First-principles data

1. SnAgAuCu (F-43m): optB88-vdW (remark: doubtful: it includes the strain energy of another functional's geometry) ΔE_mix vs. Fm-3m Cu2AgSn and Fm-3m Au2AgSn 25.01 meV atom⁻¹